Computed values

As measured, GaAs (F-43m) has a thermal conductivity of 46 W/(m K) (typical value). We ran r2SCAN+rVV10 on zinc-blende GaAs (F-43m) (temperature: 300) and found that its r2SCAN BTE lattice thermal conductivity along c at room temperature is 45.92 W/mK and its isotope effect P = κ_pure/κ_nat − 1 on the lattice thermal conductivity at room temperature in vdW-corrected r2SCAN is 2.2 %.
When Sr2AgCd2V3O12 (I41/acd) (temperature: 300) is calculated with r2SCAN, the r2SCAN BTE lattice thermal conductivity along c at room temperature is 1.23 W/mK.
We ran r2SCAN on CaAs2O6 (P-31m) (temperature: 300) and found that its r2SCAN BTE lattice thermal conductivity along c at room temperature is 7.82 W/mK.
We ran r2SCAN on Ca3Mg2O2N2 (R-3m) (temperature: 300, grain: 20) and found that its r2SCAN BTE lattice thermal conductivity along c at room temperature is 9.69 W/mK.